Formula  Functional  Remark  Inverse interface capacitance 1/Ci (ions frozen) [m²/F]  ΔEOT (frozen ions) [Å]
P4/nmm LaOF(100) on Pm-3m FeCo(110)  r²SCAN+rVV10  an idealized interface; this method failed its lab check  -0.4  -0.1
silica(100) (P4₁2₁2) on top of cubic iron(110)  r²SCAN+rVV10  an idealized interface; this method failed its lab check  -1.6  -0.6
hexagonal aluminum nitride (112̄0) on top of cubic aluminum(111)  r²SCAN+rVV10  an idealized interface; this method failed its lab check  -0.2  -0.1
cubic strontium fluoride (111) on top of cubic titanium nitride (100)  r²SCAN+rVV10  an idealized interface; this method failed its lab check  2.8  1.0
orthorhombic lanthanum yttrium oxide (001) on top of cubic molybdenum(110)  r²SCAN+rVV10  an idealized interface; this method failed its lab check  -0.8  -0.3
monoclinic niobium pentoxide (100) on top of monolayer tungsten disulfide  r²SCAN+rVV10  an idealized interface; this method failed its lab check  9.2  3.2
I-42m Zr3GeO8(101) on Fm-3m Pt(111)  r²SCAN+rVV10  an idealized interface; this method failed its lab check  1.0  0.3
Pca21 ZrO2(110) on Im-3m Fe(110)  r²SCAN+rVV10  an idealized interface; this method failed its lab check  -1.0  -0.4
Pm-3m BaZrO3(100) on Fm-3m NbN(100)  r²SCAN+rVV10  an idealized interface; this method failed its lab check  -2.7  -0.9
cubic hafnium oxide (111) (distorted by relaxation) on top of cubic niobium nitride (100)  r²SCAN+rVV10  an idealized interface; this method failed its lab check  -0.2  -0.1
tetragonal lanthanum oxyfluoride (101) on top of cubic iridium(111)  r²SCAN+rVV10  an idealized interface; this method failed its lab check  -1.0  -0.3
C2/c Ta2O5(100) on P63/mmc Ru(0001)  r²SCAN+rVV10  an idealized interface; this method failed its lab check  -1.8  -0.6
hexagonal beryllium oxide (112̄0) on top of cubic iron(100)  r²SCAN+rVV10  an idealized interface; this method failed its lab check  -0.1  0.0
hexagonal aluminum nitride (101̄0) on top of hexagonal ruthenium(101̄0)  r²SCAN+rVV10  an idealized interface; this method failed its lab check  -2.1  -0.7
P41212 TeO2(101) on Im-3m Nb(100)  r²SCAN+rVV10  an idealized interface; this method failed its lab check  0.3  0.1
Pbca HfO2(011) on Fm-3m Pt(111)  r²SCAN+rVV10  an idealized interface; this method failed its lab check  0.8  0.3
P42/nmc HfO2(100), distorted by relaxation, on monolayer InSe  r²SCAN+rVV10  an idealized interface; this method failed its lab check  6.6  2.3
rhombohedral lanthanum aluminate (112̄0) (distorted by relaxation) on top of cubic titanium nitride (100)  r²SCAN+rVV10  carriers leaked into the film; an idealized interface; this method failed its lab check  0.1  0.0
tetragonal hafnium oxide (001) (distorted by relaxation) on top of cubic tantalum(100)  r²SCAN+rVV10  an idealized interface; this method failed its lab check  -1.6  -0.6